First-principles data

According to PBE0-D3(BJ)/SMD//B3LYP-D4 with no outer waters and a literature proton hydration energy, the aqueous half-reaction [IrCl4(H2O)2] + e⁻ ⇌ [IrCl4(H2O)2]⁻ (remark: the same calculation in ωB97M-V/SMD missed its lab check; the method's mean absolute error on like measurements is 0.38 V) has a standard reduction potential vs SHE of 1.24 V.
According to r2SCAN-D4/SMD//B3LYP-D4 with no outer waters and a literature proton hydration energy, the aqueous half-reaction [SeO2(OH)2] + 2 e⁻ ⇌ [SeO3]²⁻ + H2O (remark: the same calculation in ωB97M-V/SMD missed its lab check; the method's mean absolute error on like measurements is 0.26 V) has a standard reduction potential vs SHE of 0.50 V.
At the ωB97M-V/C-PCM//B3LYP-D4 with no outer waters and a literature proton hydration energy level, the aqueous half-reaction [Co(NH3)5(H2O)]³⁺ + e⁻ ⇌ [Co(NH3)5(H2O)]²⁺ (remark: the same calculation in ωB97M-V/SMD missed its lab check) shows a standard reduction potential vs SHE of 1.29 V.
At the r2SCAN-D4/SMD//B3LYP-D4 with no outer waters and a literature proton hydration energy level, the aqueous half-reaction [Fe(NO3)(H2O)5]²⁺ + e⁻ ⇌ [Fe(NO3)(H2O)5]⁺ (ligand, in any protonation state: nitrate) (remark: the same calculation in ωB97M-V/SMD missed its lab check; the method's mean absolute error on like measurements is 0.26 V) shows a standard reduction potential vs SHE of 0.90 V.
At the ωB97M-V/SMD//B3LYP-D4 with no outer waters and a literature proton hydration energy level, the aqueous half-reaction [Cu(NO3)2(H2O)4] + e⁻ ⇌ [Cu(NO3)2(H2O)2]⁻ + 2 H2O (ligand, in any protonation state: nitrate) (remark: this method missed its lab check; the method's mean absolute error on like measurements is 0.49 V) shows a standard reduction potential vs SHE of 0.60 V.
At the ωB97M-V/SMD//B3LYP-D4 with no outer waters level, the aqueous half-reaction [VO2Cl(OH)]⁻ + H2O + H⁺ + e⁻ ⇌ [VOCl(OH)2(H2O)]⁻ (remark: this method missed its lab check; the method's mean absolute error on like measurements is 0.49 V) shows a standard reduction potential vs SHE of 0.58 V.
At the PBE0-D3(BJ)/SMD//B3LYP-D4 with 12 explicit outer waters level, the [VOCl2(H2O)3]⁺(aq)/[VOCl2(H2O)3](aq) half-cell (remark: the method's mean absolute error on like measurements is 0.19 V) shows a standard reduction potential vs SHE of 1.68 V.
According to LC-ωPBE-D3(BJ)/SMD//B3LYP-D4 with no outer waters, the aqueous half-reaction [Sn(HPO4)(OH)4(H2O)]²⁻ + 2 H⁺ + 2 e⁻ ⇌ [Sn(HPO4)(OH)2]²⁻ + 3 H2O (ligand, in any protonation state: phosphate) (remark: the same calculation in ωB97M-V/SMD missed its lab check; the method's mean absolute error on like measurements is 0.44 V) has a standard reduction potential vs SHE of 0.10 V.
At the r2SCAN-D4/SMD//B3LYP-D4 with 12 explicit outer waters level, the aqueous half-reaction [Fe(OH)4]⁻ + e⁻ ⇌ [Fe(OH)4]²⁻ (remark: the method's mean absolute error on like measurements is 0.30 V) shows a standard reduction potential vs SHE of -0.95 V.
According to PBE0-D3(BJ)/SMD//B3LYP-D4 with no outer waters, the aqueous half-reaction [MoF2(OH)2(H2O)2] + H⁺ + e⁻ ⇌ [MoF2(OH)(H2O)3] (remark: the same calculation in ωB97M-V/SMD missed its lab check; the method's mean absolute error on like measurements is 0.38 V) has a standard reduction potential vs SHE of -0.28 V.
According to r2SCAN-D4/SMD//B3LYP-D4 with no outer waters and a literature proton hydration energy, the aqueous half-reaction [Mn(OH)4(H2O)2]⁻ + e⁻ ⇌ [Mn(OH)4]²⁻ + 2 H2O (remark: the same calculation in ωB97M-V/SMD missed its lab check; the method's mean absolute error on like measurements is 0.26 V; a structure keeps a stray imaginary mode) has a standard reduction potential vs SHE of -1.17 V.
According to ωB97M-V/SMD//B3LYP-D4 with no outer waters and a literature proton hydration energy, the aqueous half-reaction [Ru(C3H4N2)(H2O)5]³⁺ + e⁻ ⇌ [Ru(C3H4N2)(H2O)5]²⁺ (ligand, in any protonation state: pyrazole) (remark: this method missed its lab check; the method's mean absolute error on like measurements is 0.49 V) has a standard reduction potential vs SHE of 1.03 V.
At the ωB97M-V/C-PCM//B3LYP-D4 with no outer waters level, the aqueous half-reaction [PtCl(OH)3(H2O)2] + 2 H⁺ + 2 e⁻ ⇌ [PtCl(OH)(H2O)2] + 2 H2O (remark: the same calculation in ωB97M-V/SMD missed its lab check) shows a standard reduction potential vs SHE of 1.15 V.
According to LC-ωPBE-D3(BJ)/SMD//B3LYP-D4 with no outer waters and a literature proton hydration energy, the [Ni(OH)2(H2O)4]⁺(aq)/[Ni(OH)2(H2O)4](aq) half-cell (remark: the same calculation in ωB97M-V/SMD missed its lab check; the method's mean absolute error on like measurements is 0.44 V) has a standard reduction potential vs SHE of 1.37 V.
According to r2SCAN-D4/SMD//B3LYP-D4 with no outer waters and a literature proton hydration energy, the aqueous half-reaction [Co(HO2)(H2O)5]²⁺ + e⁻ ⇌ [Co(HO2)(H2O)5]⁺ (ligand, in any protonation state: peroxide) (remark: the same calculation in ωB97M-V/SMD missed its lab check; the method's mean absolute error on like measurements is 0.26 V; a ligand is largely a radical, so the oxidation state is only formal) has a standard reduction potential vs SHE of 0.97 V.
According to ωB97M-V/SMD//B3LYP-D4 with no outer waters and a literature proton hydration energy, the aqueous half-reaction [CuF(H2O)5]⁺ + e⁻ ⇌ [CuF(H2O)2] + 3 H2O (remark: this method missed its lab check; the method's mean absolute error on like measurements is 0.49 V) has a standard reduction potential vs SHE of 0.50 V.
According to PBE0-D3(BJ)/SMD//B3LYP-D4 with no outer waters, the aqueous half-reaction [Pt(OH)4(H2O)2] + 2 H⁺ + 2 e⁻ ⇌ [Pt(OH)2(H2O)2] + 2 H2O (remark: the same calculation in ωB97M-V/SMD missed its lab check; the method's mean absolute error on like measurements is 0.38 V) has a standard reduction potential vs SHE of 1.01 V.
At the PBE0-D3(BJ)/SMD//B3LYP-D4 with no outer waters and a literature proton hydration energy level, the [Ru(C6H4O2)(H2O)4]⁺(aq)/[Ru(C6H4O2)(H2O)4](aq) half-cell (ligand, in any protonation state: catecholate) (remark: the same calculation in ωB97M-V/SMD missed its lab check; the method's mean absolute error on like measurements is 0.38 V) shows a standard reduction potential vs SHE of -0.46 V.
At the ωB97M-V/SMD//B3LYP-D4 with no outer waters and a literature proton hydration energy level, the aqueous half-reaction [Cu(C3H2O4)2(H2O)]²⁻ + e⁻ ⇌ [Cu(C3H2O4)2(H2O)]³⁻ (ligand, in any protonation state: malonate) (remark: this method missed its lab check; the method's mean absolute error on like measurements is 0.49 V) shows a standard reduction potential vs SHE of -0.48 V.
According to r2SCAN-D4/SMD//B3LYP-D4 with 12 explicit outer waters, the aqueous half-reaction [MoO2F3(OH)]²⁻ + H⁺ + e⁻ ⇌ [MoOF3(OH)2]²⁻ (remark: the method's mean absolute error on like measurements is 0.30 V) has a standard reduction potential vs SHE of -0.14 V.
According to r2SCAN-D4/SMD//B3LYP-D4 with no outer waters and a literature proton hydration energy, the aqueous half-reaction [Sn(C2O4)(OH)2(H2O)2] + 2 e⁻ ⇌ [Sn(C2O4)(OH)2]²⁻ + 2 H2O (ligand, in any protonation state: oxalate) (remark: the same calculation in ωB97M-V/SMD missed its lab check; the method's mean absolute error on like measurements is 0.26 V) has a standard reduction potential vs SHE of -0.21 V.
According to r2SCAN-D4/SMD//B3LYP-D4 with no outer waters and a literature proton hydration energy, the aqueous half-reaction [MoO3(OH)]⁻ + 2 H2O + e⁻ ⇌ [MoO(OH)5]²⁻ (remark: the same calculation in ωB97M-V/SMD missed its lab check; the method's mean absolute error on like measurements is 0.26 V) has a standard reduction potential vs SHE of -1.89 V.
According to ωB97M-V/C-PCM//B3LYP-D4 with no outer waters and a literature proton hydration energy, the aqueous half-reaction [Ru(CH3N5)(OH)(H2O)4]²⁺ + e⁻ ⇌ [Ru(CH2N5)(H2O)5]⁺ (ligand, in any protonation state: 5-aminotetrazolate) (remark: the same calculation in ωB97M-V/SMD missed its lab check) has a standard reduction potential vs SHE of 0.79 V.
At the ωB97M-V/SMD//B3LYP-D4 with no outer waters level, the aqueous half-reaction [VO2Cl2]⁻ + H2O + H⁺ + e⁻ ⇌ [VOCl2(OH)(H2O)]⁻ (remark: this method missed its lab check; the method's mean absolute error on like measurements is 0.49 V) shows a standard reduction potential vs SHE of 0.83 V.
At the ωB97M-V/SMD//B3LYP-D4 with 12 explicit outer waters level, the reduction half-reaction [Mn(OH)2(H2O)4]⁺ + H⁺ + e⁻ ⇌ [Mn(OH)(H2O)5]⁺ in aqueous solution (remark: the method's mean absolute error on like measurements is 0.19 V) shows a standard reduction potential vs SHE of 1.19 V.
According to PBE0-D3(BJ)/SMD//B3LYP-D4 with 12 explicit outer waters, the aqueous half-reaction [Cu(C3H4N2)2(H2O)4]²⁺ + e⁻ ⇌ [Cu(C3H4N2)2]⁺ + 4 H2O (ligand, in any protonation state: pyrazole) (remark: the method's mean absolute error on like measurements is 0.19 V) has a standard reduction potential vs SHE of 0.41 V.
According to ωB97M-V/C-PCM//B3LYP-D4 with no outer waters and a literature proton hydration energy, the aqueous half-reaction [VOCl(H2O)4]⁺ + e⁻ ⇌ [VCl(OH)2(H2O)3] (remark: the same calculation in ωB97M-V/SMD missed its lab check) has a standard reduction potential vs SHE of 0.63 V.
At the ωB97M-V/C-PCM//B3LYP-D4 with no outer waters and a literature proton hydration energy level, the aqueous half-reaction [VO(OH)(H2O)4]⁺ + e⁻ ⇌ [V(OH)3(H2O)3] (remark: the same calculation in ωB97M-V/SMD missed its lab check) shows a standard reduction potential vs SHE of 0.24 V.
According to ωB97M-V/C-PCM//B3LYP-D4 with no outer waters and a literature proton hydration energy, the aqueous half-reaction [SnCl2(H2O)4]²⁺ + 2 e⁻ ⇌ [SnCl2(H2O)2] + 2 H2O (remark: the same calculation in ωB97M-V/SMD missed its lab check) has a standard reduction potential vs SHE of 1.32 V.
According to r2SCAN-D4/SMD//B3LYP-D4 with no outer waters and a literature proton hydration energy, the aqueous half-reaction [RuO2F2(H2O)] + H2O + 2 e⁻ ⇌ [RuF2(OH)4]²⁻ (remark: the same calculation in ωB97M-V/SMD missed its lab check; the method's mean absolute error on like measurements is 0.26 V) has a standard reduction potential vs SHE of 0.56 V.
At the LC-ωPBE-D3(BJ)/SMD//B3LYP-D4 with no outer waters and a literature proton hydration energy level, the aqueous half-reaction [Ce(C3H3O4)(OH)(H2O)6]²⁺ + H2O + e⁻ ⇌ [Ce(C3H2O4)(H2O)8]⁺ (ligand, in any protonation state: malonate) (remark: the same calculation in ωB97M-V/SMD missed its lab check; the method's mean absolute error on like measurements is 0.44 V) shows a standard reduction potential vs SHE of 2.10 V.
At the ωB97M-V/C-PCM//B3LYP-D4 with no outer waters and a literature proton hydration energy level, the aqueous half-reaction [Fe(NH2OH)(H2O)5]³⁺ + e⁻ ⇌ [Fe(NH2OH)(H2O)5]²⁺ (ligand, in any protonation state: hydroxylamine) (remark: the same calculation in ωB97M-V/SMD missed its lab check) shows a standard reduction potential vs SHE of 2.00 V.